compound; symmetry; system; theory; remark; result; experiment
CrSeI; P21/m, no. 11; 2D sheet, 1 layer; DFT (LDA); doubtful; hole mass (harmonic mean over directions) 1.420 m_e; -
ordered Ag2Te0.5Se2.5; I4/m, no. 87; -; DFT-PBEsol; -; bulk modulus 80 GPa; -
kesterite Cu2ZnSnSe4; I-4; Ir substituting for Sn, 1 in 4; hybrid DFT (HSE06); -; "calculated widest gap near the Fermi level 0.568 eV; calculated gap between filled and empty levels 0.000 eV"; undoped Cu2ZnSnSe4 (tetragonal, I-4): band gap = 1.0 eV
(001)-oriented TaCo2B4 surface; Immm, no. 71; 12.4 Å film; DFT (LDA); -; work function 5.3 eV; -
Mg2ZnCoF8; P-1, no. 2; -; DFT-PBEsol; -; "largest spin moment on one atom 2.552 μB; energy of mixing from Mg3CoF8 and Zn3CoF8 in the C2/m structure 0.454 meV/atom"; -
(100)-oriented ZrPd2Au surface; I4/mmm, no. 139; 8.1 Å film; EAM (force field); -; surface energy 1.5 J/m2; -
K2H2AlOF5; Cmcm, no. 63; Sn at the Al position (Sn_{Al}), 1 in 4; MS-PBEl; -; "net spin moment of the cell 1 μB; largest spin moment on one atom 0.455 μB"; -
Li3SrNb4O12; Im-3, no. 204; S at the O position (S_{O}), 1 in 24; DFT-PBEsol; -; density of states within about 0.4 eV of the Fermi level 0.163 states/eV per atom; -
Cu3NbS3Se; R3m, no. 160; Mg at the Cu position (Mg_{Cu}), 1 in 12; DFT (r2SCAN); -; "lattice constant a 7.989 Å; lattice constant c 9.484 Å; mean distance from the doped site to its 6 nearest neighbours 2.661 Å; change in volume per atom 2.442 %"; -
Co3Zn2Ge2; -; (0001) film, about 13 Å thick (on the ordered crystal's own axes), with Cd for the outermost Zn; vdW-DF2; -; calculated band gap 0.0 eV; -
(100)-oriented ordered PdGe0.5Si0.5 surface; P21, no. 4; 14.8 Å film; BLYP; doubtful: it includes the strain energy of another functional's geometry; surface energy 0.1 J/m2; -
RuInPb; Imma, no. 74; -; DFT-PBEsol; doubtful: the cell and its end members may not have kept one structure; energy of mixing from RuIn2 and RuPb2 in the P4/mmm structure 22.88 meV/atom; -
LaYZn2In2; P-3m1; -; vdW-DF3-opt2; -; density of states within about 0.2 eV of the Fermi level 0.584 states/eV per atom; -
MgRh3In2; P4/mmm, no. 123; -; DFT-PBEsol; -; "density of states within about 0.2 eV of the Fermi level 0.243 states/eV per atom; shear modulus (Hill average) 77.87 GPa; Young's modulus (Hill average) 200.6 GPa; elastic constant C11 234.7 GPa; elastic constant C12 120.9 GPa; elastic constant C13 116.9 GPa"; -
ordered CuAlS0.5Se1.5; C2, no. 5; -; DFT-PBEsol; -; bulk modulus 78 GPa; -
PdN2O6; P21/c, no. 14; 2D sheet, 2 layers; hybrid DFT (HSE06); -; ionization potential 8.3 eV; -